CuH [P63mc] by DFT (r2SCAN) → theoretical energy band gap 0.74 eV
half-Heusler BiRhHf by DFT (r2SCAN) → density 12.55 g/cm3, energy relative to competing phases -106 meV per atom, cohesive energy per atom 5.43 eV per atom